Simulation summary

HSE06 + one-dimensional multiphonon theory run on beta-gallium oxide [#12], V_{O}–Sn_{Ga} center, Ga site with 4 O neighbours at a mean 1.84 Å and O site with 3 Ga neighbours at a mean 1.91 Å, magnetic moment 1 μ_B at q = +2 and 0 μ_B at q = +1, metastable configuration at q = +2 (remark: one charge is never the lowest (negative U); the pair isn't bound at some charges; other routes probably dominate; such values missed their lab check badly, and real capture can be far faster) finished: σn (direct multiphonon, 300 K, q = +2) = 2.7e-22 cm², σn (direct multiphonon, 150 K, q = +2) = 7.2e-24 cm², σn (direct multiphonon, 450 K, q = +2) = 8.7e-21 cm², direct multiphonon electron capture coefficient at room temperature for the defect in charge state +2 = 6.2e-15 cm³/s, Ea of the electron capture cross section around 300 K, defect initially in charge state +2 = 0.20 eV
HSE06 + one-dimensional multiphonon theory run on ordered Hf₀.₅Zr₀.₅O₂ [#7], S_{O} defect, O site, 2 Hf + 1 Zr neighbours at a mean 2.11 Å, net moment 0 μB at charge +2 and 1 μB at charge +1, metastable form at charge +1 (remark: a lower electronic state was found; one charge is never the lowest (negative U); the carrier changes its orbital on the way; one vibration describes it poorly; the host also self-traps holes; such values missed their lab check badly, and real capture can be far faster) finished: direct multiphonon-emission cross section for valence-band hole capture at room temperature, q = +1 = 8.4e-17 cm², direct multiphonon-emission cross section for valence-band hole capture at 150 K, q = +1 = 2.8e-17 cm², direct multiphonon-emission cross section for valence-band hole capture at 450 K, q = +1 = 1.3e-16 cm², hole capture coefficient Cp at room temperature by direct multiphonon capture, initial charge state +1 = 6.2e-10 cm³/s, local Arrhenius activation energy of the cross-section for capturing a hole at charge +1, near 300 K = 0.03 eV
r2SCAN + one-dimensional multiphonon theory with HSE06 coupling run on 3C-silicon carbide [#216], Au_{Si} defect, overall spin moment 3 μB when the defect charge is 0, 2 μB when it is -1 (remark: the spin is unsure; from an extrapolated curve; such values missed their lab check badly, and real capture can be far faster) finished: σn (direct multiphonon, 300 K, q = 0) = 2.5e-15 cm²